Computed values

Crystal  Space group  System  Functional  Remark  Result  lab value
MgAgCl₃  P-31m  -  PET-MAD-S 1.6 (machine-learned potential)  -  shear modulus (VRH average) 6.05 GPa; aggregate Young's modulus Y (VRH) 16.61 GPa; C11 63.46 GPa; C12 28.44 GPa; C13 8.19 GPa; C33 20.03 GPa  -
TiHfMoSi₆  P2  -  DFT-LDA  doubtful: it includes the strain energy of another functional's geometry  formation energy per atom -0.6 eV/atom  -
Hg4Se3Te  R3m  +2.4% biaxial strain in the (11-20) plane  r²SCAN  without LO-TO splitting  highest optical phonon frequency at Γ 164 cm⁻¹  -
CaZnGe  F-43m  on the lattice of CaZnSn  GGA-PBEsol  -  mean density of states in a window of roughly ±0.2 eV centred on E_F 0.114 states/eV per atom; orientationally averaged unscreened plasma frequency 1.655 eV; product of resistivity and electron mean free path, averaged over directions 85.45 10⁻¹⁶ Ω m²  -
Ba₂MgCl₆  P-62m  -  GGA-PBEsol  -  lowest optical phonon frequency at Γ (imaginary shown as negative) 66.25 cm⁻¹; mean electronic dielectric constant ε_∞ 3.636; mean long-wavelength refractive index 1.907  Ba2MgCl6 (phase not stated): refractive index = 1.718 (at 589 nm, least principal value)
SrAuIn₂Ge  I4mm  uniaxial strain ∥ [110]: +1%  r²SCAN+SOC  -  mean density of states in a window of roughly ±0.2 eV centred on E_F 0.240 states/eV per atom; E_strain 0.591 meV per atom; uniaxial stress σ (positive in tension) 0.751 GPa  -
CaS₃  Aea2  -  r²SCAN  -  m_e* 0.75 m_0  -
ZnAl2SeTe3  P1  -2.25% uniaxial strain along [001], other dimensions held  HSE  -  calculated lowest direct bandgap 2.530 eV  -
weberite-type La₃TaO₇  -  uniaxial strain ∥ [010]: -3%  r²SCAN  without LO-TO splitting  highest optical phonon frequency at Γ 836 cm⁻¹  -
W₂MoS₅Te  Cm  -  B3LYP+SOC  -  calculated lowest direct bandgap 2.220 eV  -
NaLi3Se2  P-4m2  -  PET-MAD-S 1.6+D3(BJ) (machine-learned potential)  without LO-TO splitting  highest optical phonon frequency at Γ 410 cm⁻¹  -
BaMgAl₃  I-4m2  constrained to the BaMgGa₃ lattice  r²SCAN  -  average distance from each atom to its closest neighbor 2.845 Å; d_avg (Al site to first-shell neighbours) 2.735 Å  -